Simulation summary

At the DFT (LDA) level, substitutional arsenic on the nitrogen site in Na$_{5}$MoNO$_{4}$ (Cmcm) (on 1 of 4 sublattice sites) (remark: doubtful: it includes the strain energy of another functional's geometry) shows a substitutional energy of 1.44 eV.
At the r2SCAN+D3(BJ) level, a two-dimensional crystal of Hf$_{2}$TaSe$_{3}$Te$_{3}$ (Cm) (1 layer thick) shows a formation enthalpy of -0.93 eV/atom.
According to PET-MAD-S 1.6 (machine-learned potential), a neutral selenium vacancy (next to 2 Hf and 1 Sn) in a sheet of HfSn$_{2}$S$_{2}$Se$_{4}$ (relative to the pure elements, supercell of 27 atoms) has a defect formation energy of 2.22 eV.
At the DFT-HSE06 level, the (0 1 0) face of Rb$_{2}$Se$_{5}$ (C2/m) (d$_{slab}$ = 12.7 Å) shows an avg. NN distance r$_{NN}$ of 2.670 Å, a distance between the top and bottom atomic planes of the slab of 12.46 Å and a shortest nearest-neighbor distance of 2.327 Å.
According to DFT-HSE06, the (1 0 0) face of MgCd$_{2}$SSe$_{2}$ (Cmc2$_{1}$) (d$_{slab}$ = 6.3 Å) has a computed bandgap of 3.13 eV.
At the r2SCAN+rVV10 level, substitutional indium on the tungsten site (site 2 of 3) in W$_{3}$Se$_{2}$Te$_{4}$ (P3m1) (on 1 of 12 sublattice sites) shows a computed gap between the highest occupied and lowest unoccupied levels of 0.000 eV.
At the MS0 level, CdSr$_{2}$Ca$_{2}$O$_{5}$ (Cm) (remark: doubtful: it includes the strain energy of another functional's geometry) shows an enthalpy of mixing ΔH$_{mix}$ from the C2/m end members CdSr$_{4}$O$_{5}$ and CdCa$_{4}$O$_{5}$ of 18.11 meV atom⁻¹.
At the PET-OMat-S (machine-learned potential) level, AlIn3PAsSb2 (Amm2) shows an aggregate compressional wave velocity V$_{P}$ of 4.013 km s⁻¹, an aggregate shear-wave velocity V$_{S}$ of 2.219 km s⁻¹ and a Debye temperature (elastic) of 235.7 K.
At the HSE06+D3 level, InSbSTe$_{2}$ (Pm) shows a V/N of 28.8 Å³/atom.
According to DFT-r2SCAN, Ru$_{2}$ZnO$_{6}$ (P4$_{2}$/mnm) has a DOS within ~0.4 eV of E$_{F}$ of 0.560 states/eV per atom.
According to DFT-r2SCAN, VCd$_{3}$Ga$_{3}$ (R$\bar{3}$m) has an elastic modulus C$_{33}$ of 143.5 GPa, an elastic modulus C$_{44}$ of 35.07 GPa, a Poisson's ratio (Voigt–Reuss–Hill average) of 0.269, an aggregate compressional wave velocity V$_{P}$ of 4.435 km s⁻¹, an aggregate shear-wave velocity V$_{S}$ of 2.492 km s⁻¹ and a Debye temperature (elastic) of 310.7 K.
According to DFT-r2SCAN, Ca$_{3}$Ag$_{6}$Sn$_{5}$Si (Fmm2) has a V/N of 23.6 Å³/atom.